Computed values

With GGA-PBEsol, we obtain for neutral Va_Ru in Y3Ru2Al9 in Immm (28-atom host supercell) a density of states within about 0.4 eV of the Fermi energy of 0.427 states/eV per atom.

With SCAN, we obtain for Ag_Ti in α-TiCr2 (12.5% Ag doping) a density of states within about 0.4 eV of the Fermi energy of 0.822 states/eV per atom.

With HSE, we obtain for ordered Ta0.6Nb0.4N in P-6m2 a density of states within about 0.4 eV of the Fermi energy of 0.031 states/eV per atom.

With HISS, we obtain for Rh_Si in Fe5Si3 in P63/mcm (16.7% Rh doping) a density of states within about 0.4 eV of the Fermi energy of 0.233 states/eV per atom, a spin polarization around the Fermi energy of -30.89 %, a total spin magnetic moment of the cell of 27.68 Bohr magnetons and a largest single-site spin moment (m_max) of 3.204 Bohr magnetons.

With mBEEF, we obtain for Pd2Au3In3 in P31m a density of states within about 0.4 eV of the Fermi energy of 0.231 states/eV per atom.

Calculations on Ba2WAlO6 in Fm-3m with r2SCAN+SOC yield a density of states within about 0.4 eV of the Fermi energy of 0.422 states/eV per atom.

Calculations on Ti3Pt2Ga in P4/mmm with LDA yield a density of states within about 0.4 eV of the Fermi energy of 0.947 states/eV per atom.

With HSE, we obtain for Pb substituting for Al (site 1 of 3) in Sr2Ag3ZnAl4 in P-4m2 (6.25% Pb) a density of states within about 0.4 eV of the Fermi energy of 0.402 states/eV per atom.

With r²SCAN, we obtain for Zn_Co (9-fold site) in HfCoAl in P31m (substituted fraction x = 1/9) a density of states within about 0.4 eV of the Fermi energy of 0.596 states/eV per atom.

Calculations on HfTi5C2N4 in Pmm2 with r2SCAN+rVV10 yield a density of states within about 0.4 eV of the Fermi energy of 0.345 states/eV per atom.

Calculations on La2Pd3Zn4Al in P-4m2 with r2SCAN+SOC yield a density of states within about 0.4 eV of the Fermi energy of 0.529 states/eV per atom.

With GGA-PBEsol, we obtain for Ba_Sr in Sr2RuAlO6 in Fm-3m (substituted fraction x = 1/8) (remark: not the ground state; doubtful: the moment doesn't fit the electron count, so bands are partly filled on this k-mesh) a density of states within about 0.4 eV of the Fermi energy of 0.299 states/eV per atom, a spin polarization around the Fermi energy of 4.87 %, a total spin magnetic moment of the cell of 10.42 Bohr magnetons and a largest single-site spin moment (m_max) of 1.602 Bohr magnetons.

With r²SCAN, we obtain for YCu2Al2 in Fmmm a density of states within about 0.4 eV of the Fermi energy of 0.459 states/eV per atom.

With r²SCAN, we obtain for ordered LaSi0.875Ge0.125 in Cm a density of states within about 0.4 eV of the Fermi energy of 0.765 states/eV per atom and a ΔE_mix vs. Cmcm LaGe and Cmcm LaSi of 2.282 meV/atom.

With HSE12s, we obtain for rock-salt HfC in Fm-3m a density of states within about 0.4 eV of the Fermi energy of 0.098 states/eV per atom.

Calculations on neutral Pd_Au in PdAuO2 in P63/mmc (32-atom host supercell) with GGA-PBEsol yield a density of states within about 0.4 eV of the Fermi energy of 0.582 states/eV per atom.

Calculations on HfCu2 in I4/mmm with r²SCAN yield a density of states within about 0.4 eV of the Fermi energy of 0.405 states/eV per atom.

With mBEEF, we obtain for Pd5Si in Cmcm a density of states within about 0.4 eV of the Fermi energy of 0.646 states/eV per atom.

Calculations on a neutral W vacancy (site 1 of 3) in Ta6W5Ru in Immm (24-atom cell) with LDA yield a density of states within about 0.4 eV of the Fermi energy of 0.675 states/eV per atom.

With r2SCAN+rVV10, we obtain for Mn_Ir in V6IrNi in Pm-3 (substituted fraction x = 1/4) a density of states within about 0.4 eV of the Fermi energy of 0.905 states/eV per atom.

With GGA-PBEsol, we obtain for Pd8SbSe2 in C2/m a density of states within about 0.4 eV of the Fermi energy of 0.528 states/eV per atom.

With OFR2, we obtain for ScRh2PtB in P2/m a density of states within about 0.4 eV of the Fermi energy of 0.169 states/eV per atom.

Calculations on W_Ta (site 1 of 2) in Ta2MoAlN2 in P21/m (substituted fraction x = 1/8) with r²SCAN yield a density of states within about 0.4 eV of the Fermi energy of 0.379 states/eV per atom.

Calculations on Sc2VRh5B2 in P4/mbm with r²SCAN yield a density of states within about 0.4 eV of the Fermi energy of 0.391 states/eV per atom, a spin polarization around the Fermi energy of 38.93 % and a largest single-site spin moment (m_max) of 1.330 Bohr magnetons.

Calculations on Zn_Co in Mn6FeCo in P4/mmm (substituted fraction x = 1/4) with r²SCAN (remark: doubtful) yield a density of states within about 0.4 eV of the Fermi energy of 0.609 states/eV per atom, a spin polarization around the Fermi energy of -50.31 %, a total spin magnetic moment of the cell of 71.43 Bohr magnetons and a largest single-site spin moment (m_max) of 3.907 Bohr magnetons.

Calculations on Au substituting for Pt (next to 12 Pt) in Pt7Pd in Fm-3m (1 in 28) with r²SCAN yield a density of states within about 0.4 eV of the Fermi energy of 1.479 states/eV per atom.

With TM, we obtain for neutral Te_Pt (next to 3 Se and 3 Te) in PtSeTe in P-3m1 (36-atom host supercell) a density of states within about 0.4 eV of the Fermi energy of 0.353 states/eV per atom.

Calculations on neutral Mn_i in AgMnTiS4 in Imma (28-atom host supercell) with AM05 yield a density of states within about 0.4 eV of the Fermi energy of 0.518 states/eV per atom, a spin polarization around the Fermi energy of -10.37 %, a total spin magnetic moment of the cell of 3.786 Bohr magnetons and a largest single-site spin moment (m_max) of 3.663 Bohr magnetons.

With GGA-PBEsol, we obtain for AuHf in P4/nmm a density of states within about 0.4 eV of the Fermi energy of 0.498 states/eV per atom.

With GGA-PBEsol, we obtain for neutral Va_Cu (9-fold site) in TiCu2Al3 in Pm (24-atom host supercell) a density of states within about 0.4 eV of the Fermi energy of 0.467 states/eV per atom.

Calculations on neutral Ag_Al in MgAg6Al in P4/mmm (32-atom host supercell) with r²SCAN yield a density of states within about 0.4 eV of the Fermi energy of 0.272 states/eV per atom.

Calculations on TiCr6P4 in P-6m2 with GGA-PBEsol yield a density of states within about 0.4 eV of the Fermi energy of 1.039 states/eV per atom, a GH of 57.61 GPa, a VRH Young's modulus of 159.9 GPa, an elastic stiffness c11 of 319.0 GPa, an elastic stiffness c12 of 270.3 GPa and an elastic stiffness c13 of 173.5 GPa.